Simulation summary

1. parallel bilayer of H-WTe2 on GaS sliding from AbbA BcB to AbbA CaC stacking, sites lettered from the bottom, anions in capitals, strained to a common lattice: r²SCAN+rVV10 (remark: not checked against measurements) sliding barrier (out of AbbA CaC stacking) 20.24 meV per unit cell, sliding barrier per area (out of AbbA CaC stacking) 1.845 meV/Å², sliding barrier (out of AbbA BcB stacking) 8.75 meV per unit cell